First-principles data

We ran DFT-HSE06 on the (010) surface of Sc6GeS5 in C2/m (11.0 Å film) and found that its calculated VBM–CBM gap is 0.00 eV.
When neutral Hf on the vanadium site (Hf(V)) (site 2 of 2) in orthorhombic Ga6 Hf1 V6 in Immm, orthorhombic (26-atom cell, from the pure elements) is calculated with MS-B86bl (remark: doubtful: it includes the strain energy of another functional's geometry), the energy of formation is 0.86 eV.
When a hexagonal Al3 Hf3 Pd2 Rh1(10-10) slab in P-62m, hexagonal (12.4 Å film) is calculated with HSEsol, the E_vac − EF is 3.99 eV.
When monoclinic Hg2 O1 Rb4 in C2/m, monoclinic is calculated with DFT-PBEsol (remark: doubtful), the DOS within ~0.2 eV of EF is 0.300 states/eV per atom.
When a trigonal C2 N1 Ta1 Ti2(10-10) slab in P-3m1, trigonal (10.6 Å film) is calculated with MACE-MPA-0 (machine-learned potential), the surface energy is 3.18 J m-2.
We ran DFT-PBEsol on monoclinic La1 O6 Sc1 Y2 in Cm, monoclinic and found that its atomic volume is 13.5 Å3/atom.
We ran DFT-HSE06 on neutral Pt on the Se site (Pt(Se)) (site 1 of 2) in a sheet of ordered PtS0.5Se1.5 (24-atom cell, from the pure elements) and found that its energy of formation is 1.90 eV.
We ran MACE-MPA-0 (machine-learned potential) on orthorhombic Bi1 Cu4 In1 Sn2 in Pmm2, orthorhombic and found that its heat of formation is 0.02 eV/atom.
When orthorhombic Co3 Cu6 Ti1 Zr2 in Fmmm, orthorhombic is calculated with SevenNet-l3i5 (machine-learned potential), the atomic volume is 13.4 Å3/atom.
We ran DFT-HSE06 on ScAlN2 in P4/nmm and found that its calculated minimum direct band gap is 1.288 eV.
We ran r2SCAN+D3(BJ) on a hexagonal Al1 N1 V2(11-20) slab in P63/mmc, hexagonal (4.3 Å film) and found that its E_vac − EF is 3.85 eV.
When a monoclinic Cu7 Rh3(110) slab in C2/m, monoclinic (7.0 Å film) is calculated with PET-MAD-S 1.6 (machine-learned potential), the surface energy is 2.09 J m-2.